First-principles data

Calculations on SiGe etching by aqueous HF₂⁻ plus NH₄⁺ (cluster Si(GeH₃)(OH)₂-GeH₃, Si-Ge bond broken) (with 3 extra water molecules treated explicitly, 1 mol L⁻¹ preassembled etchant, via an associative pathway) with PBE0-D3(BJ)/SMD//B3LYP-D4 (remark: this method missed its lab check) yield a ΔG of the product complex vs. separated reactants (25 °C) of -74.7 kJ mol⁻¹.